| formula | space group | case | theory | remark | result |
|---|---|---|---|---|---|
| Cu4TiTe4 | No. 121 | uniaxial strain ε = +0.75% along [110] | PBEsol | doubtful | low-frequency dielectric constant 14.3 |
| Mg2AuCu | P4/mmm | on the lattice of Mg2AuAg | mBEEF | - | DOS near EF (about ±0.2 eV) 0.287 states/eV per atom; average band velocity magnitude at EF 11.59 10⁵ m/s |